Calculated properties

formula	symmetry	case	method	remark	result
bare (111) surface of Cu2O	-	band of the Cu-O stretch of O bonded to three Cu and Hf (mixed with the symmetric Hf-O stretch of O bonded to three Cu and Hf; the higher in wavenumber of 2 such; one mode per cell) at the reacting site after the step HfCl4 → HfCl3* + Cl*, 1.2 nm² supercell	rev-vdW-DF2	another termination may be more stable; the product may have lower forms	mean length of the stretching bonds 1.917 Å
non-crystalline Ga-Zn oxide of metal composition Ga:Zn = 2:1	-	O atom (bonded to 2 Ga and 1 Zn; 3.78 Å from the defect) at interstitial H (charge +1; as a hydroxyl; nearest metals Zn at 2.3 Å, Ga at 2.4 Å, Zn at 2.5 Å, Ga at 2.7 Å and Ga at 3.2 Å)	r2SCAN	such values missed their lab check; a learned potential made the glass; includes a lasting rearrangement of the glass; the sign means little, as η is near 1	quadrupole coupling C_Q of ¹⁷O 4.92 MHz; field-gradient asymmetry η 0.91
Ga vacancy near the GaN(0001)/Al2SiO5 interface	-	6.1-Å depth in GaN relative to interface 1, (0001) (Ga-polar) GaN face adjoining Al2SiO5, bonded to 4 N atoms	HSE06	one site in one model; the defect moves or rebonds away from this site; not converged with the cell's size; an unsure charge correction; this method missed its lab check	transition level above valence band of GaN (+4/+3) 0.33 eV; transition level below conduction band of GaN (+4/+3) 2.88 eV; transition level above valence band of amorphous Al2SiO5 (+4/+3) 1.11 eV; transition level below conduction band of amorphous Al2SiO5 (+4/+3) 4.60 eV
amorphous mixed oxide of indium, gallium and zinc in the atomic proportions 1:3:2	-	Ga atom (bonded to 5 O; 2.68 Å from the defect) at interstitial H (charge -1; as a hydroxyl; nearest metals Ga at 2.5 Å, Zn at 2.5 Å, Zn at 2.6 Å, Ga at 2.7 Å and In at 2.9 Å)	HSE06 on r2SCAN geometries	such values missed their lab check; a learned potential made the glass; metals trap two of the electrons, and in HSE06 such forms are almost never as stable as charge +1; includes a lasting rearrangement of the glass	quadrupole coupling C_Q of ⁷¹Ga 16.0 MHz
TiN	Fm-3m	shear plane (111), shear direction [11-2], remaining stresses zero	r2SCAN	past the first instability in r2SCAN	strain energy (at 38.5% shear strain) 708.4 meV/atom; strain energy (at 42% shear strain) 806.4 meV/atom; strain energy (at 45.5% shear strain) 907.1 meV/atom; strain energy (at 49% shear strain) 1008.6 meV/atom; strain energy (at 52.5% shear strain) 1112.4 meV/atom
BBr2OCH3 + CH3OH → BBr(OCH3)2 + HBr (gas-phase protonolysis)	-	-	ωB97X-D3(BJ)	-	B-Br distance (reacting bond in the first reactant) 1.91 Å; B-Br Mayer bond order (reacting bond in the first reactant) 1.29; Hirshfeld charge on the B in the first reactant 0.17 e; H-O distance (reacting bond in the second reactant) 0.96 Å; H-O Mayer bond order (reacting bond in the second reactant) 0.98
amorphous In-Zn oxide (In:Zn = 1:5)	-	Zn atom (bonded to 4 O; 3.74 Å from the defect) at interstitial H (charge +1; as a hydroxyl; nearest metals Zn at 2.3 Å, Zn at 2.4 Å, Zn at 2.5 Å, Zn at 2.6 Å and Zn at 3.1 Å)	r2SCAN	not checked against measurements; a learned potential made the glass; without the cell's charged background, about 0.2 eV higher per unit of positive charge; with the core hole its sign may differ	initial-state Zn 1s binding-energy shift (relative to its element's mean in the defect-free film) -0.10 eV; initial-state Zn 1s binding-energy shift (relative to the same atom without the defect) -0.06 eV
H/Ge(100)-(2×1) at 1 ML coverage (one H on each dimerized Ge)	-	band of the umbrella of CH3 bonded to N (one mode per cell) at the reacting site after the step Ge-H* + Hf(NEtMe)4 → Ge-NEtMe* + HfH(NEtMe)3, 1.3 nm² supercell	rev-vdW-DF2	not checked against measurements; the product may have lower forms	infrared intensity (per cell, field normal to the surface) 1.0 km/mol
gas-phase dissociation SbMe2Ph → SbMePh + CH3	-	-	B2GP-PLYP-D3(BJ)//ωB97X-D3(BJ)	not checked against measurements	bond dissociation energy at 0 K 2.44 eV
dissociation of adsorbed MoOCl3 into adsorbed MoCl3 and O on CH3-precovered Mo(110) (7.1 CH3 per nm²)	-	1.12 nm² surface supercell	RPBE//rev-vdW-DF2	the layer rearranges into a higher form than its reference, and a lower one may exist; the saddle has no imaginary mode on a rigid slab; further bonds break past the saddle	activation barrier from the adsorbed reactant 0.50 eV
wet-etch step in which HF in water breaks the Si-Ge bond of the SiGe cluster model SiH2(GeH3)-GeH3	-	+1 explicit H2O, [etchant] = 1 M, associative route	LC-ωPBE-D3(BJ)/SMD//B3LYP-D4	this method missed its lab check; no saddle was found, so a constrained structure stands in for it; in ωB97M-V/SMD it lies below a neighboring minimum, so is no barrier from that side	Gibbs energy of the first transition state relative to the separated reactants (Si-F forms and H transfer, 25 °C) 144.0 kJ/mol
interstitial H near the interface of amorphous La2O3 on amorphous SiO2	-	1.6 Å into the amorphous La2O3 from interface 1, bonded to 1 La + 1 O at charge +1, bonded to 3 La at charge -1	HSE06	one site in one model; one charge is only metastable; the H stays a proton, with its electrons on the stack's own atoms; its depth differs with its charge; this method missed its lab check; includes rebonding	vertical level above valence band of amorphous La2O3 (charge 0 to +1) 2.85 eV; relaxation energy after the vertical transition (charge 0 to +1) 2.07 eV; mass-weighted displacement ΔQ between the charge states (+1/0) 19.1 amu^½ Å
gaseous Zn(NEt2)2	-	name: bis(diethylamido)zinc	G0W0@ωB97X-D3(BJ)//ωB97X-D3(BJ)	not checked against measurements	binding energy of occupied level 2 (counted from the highest, with levels of like energy grouped) 10.7 eV; binding energy of occupied level 3 (counted from the highest, with levels of like energy grouped) 11.4 eV; binding energy of occupied level 4 (counted from the highest, with levels of like energy grouped) 12.0 eV; binding energy of occupied level 5 (counted from the highest, with levels of like energy grouped) 12.2 eV; binding energy of occupied level 6 (counted from the highest, with levels of like energy grouped) 12.9 eV; binding energy of occupied level 7 (counted from the highest, with levels of like energy grouped) 13.1 eV
ZrHfO4	Pc	vacancy–Mg defect pair (V_{O}–Mg_{Hf}), O site, 2 Hf + 1 Zr neighbours at a mean 2.11 Å, net moment 1 μB at charge -1 and 0 μB at charge -2, metastable form at charge -2	HSE06	such barriers missed their lab check, and real ones can be far lower	classical capture barrier from the configuration-coordinate curves (electron capture at charge -1) 0.00 eV; Marcus capture barrier (electron capture at charge -1) 0.00 eV
O dangling bond (backed by three Hf) with added H near the interface of amorphous HfO2 on monolayer WS2	-	distance from interface 2 into the amorphous HfO2: 1.5 Å	HISS	one site in one model; shallow levels aren't counted; a lower structure may be missing	stable charge across the gap of monolayer WS2 0.00 e
the gas-phase protolysis Hf(OH)3Cl + H2O → Hf(OH)4 + HCl	-	-	PW6B95-D3(BJ)//ωB97X-D3(BJ)	the same calculation in ωB97M-V missed its lab check on transition metals' reaction enthalpies	reaction enthalpy at 298 K 40.8 kJ/mol
C substituting for O, with H added, near the a-Al2O3/a-InGa3Zn2O8 interface	-	distance from interface 1 into the amorphous InGa3Zn2O8: 1.8 Å	HISS	one site in one model; includes a wider rearrangement of the stack; an unsure charge correction; its depth differs with its charge; the passivant doesn't stay bonded at the defect; not checked against measurements	passivation reaction energy (negative if exothermic) exchanging atoms with H2 molecules (Fermi level at mid-gap of amorphous InGa3Zn2O8) -1.28 eV
wurtzite AlN	P6_3mc	vacancy–Hf defect pair (V_{N}–Hf_{Al}), total magnetic moment 1 μB for q = +1 and 2 μB for q = 0	HSE06	such barriers missed their lab check, and real ones can be far lower	classical capture barrier from the configuration-coordinate curves (electron capture at charge +1) 0.88 eV; Marcus capture barrier (electron capture at charge +1) 0.79 eV; Marcus capture barrier (hole capture at charge 0) 2.34 eV
non-crystalline Ga-Zn oxide of metal composition Ga:Zn = 5:1	-	O atom (bonded to 2 Ga and 1 Zn at 1.83 to 2.03 Å), pristine structure from quench run 3	HSE06 on r2SCAN geometries	such values missed their lab check; a learned potential made the glass	quadrupole coupling C_Q of ¹⁷O 5.91 MHz
monoclinic ZrO2	P21/c	N on O's site next to Sc on Zr's site, charge -1, spin 1/2, on the O site with 4 Zr at a mean 2.21 Å, about C1 symmetry, nucleus: Sc with 6 O at 2.03 to 2.26 Å and 1 N at 2.56 Å, part of the defect, 2.56 Å from the atom with the most spin	DD-PBE0 on HSE06 geometries	transition-metal guests' couplings missed their lab check; this charge is never the stable one	isotropic ⁴⁵Sc hyperfine coupling a -1.99 MHz; axial ⁴⁵Sc hyperfine coupling b (A∥ = a + 2b) 5.42 MHz
β-Si3N4	P63/m	Bi on Si's site, charge -2, spin 1/2, about Cs symmetry, nucleus: N with 3 Si at 1.74 to 1.75 Å, 3.3 Å from the atom with the most spin, mean of 2 alike	HSE06	-	net p spin on the atom (in its PAW sphere) 0.008 electrons
amorphous mixed oxide of indium, gallium and zinc in the atomic proportions 3:1:1	-	metal with a share of the trapped electrons at an O vacancy holding one H (charge -1; with two electrons trapped on metals)	LAK ΔSCF on r2SCAN geometries	not checked against measurements; a learned potential made the glass; most sites may ionize in a larger cell; some sites include a lasting rearrangement of the glass; most sites are probably less stable than at charge +1	scatter (1σ) of the core-level In 3d binding-energy shift (over 33 sites where that is In) 0.24 eV; scatter (1σ) of the core-level Zn 2p binding-energy shift (over 5 sites where that is Zn) 0.17 eV
bixbyite In2O3(111) after fluorination to 3.4 bridging F atoms per nm²	-	etch step *InF2 + *O + HF(g) + H2O(g) → *InF2-F + *O-H + H2O(g) (HF splitting its H-F bond over InF2 and O, with H2O as the proton's relay), 1.78 nm² supercell	HSE06-D3(BJ)//r2SCAN+rVV10	not checked against measurements; no saddle was found; the barrier from the intact adsorbed state is unknown	overall barrier (largest rise from any state to a later one, desorption included) 0.57 eV
low quartz (SiO2)	-	Zr–C defect pair (Zr_{Si}–C_{O}), charge +1, spin 1/2, about C1 symmetry, nucleus: O with 1 Si at 1.61 Å and 1 Zr at 1.93 Å, 2.8 Å from the atom with the most spin	r2SCAN on HSE06 geometries	a lower, rearranged state exists	quadrupole coupling eQVzz/h of ¹⁷O -2.71 MHz; net spin on the atom (in its Voronoi cell) 0.038 electrons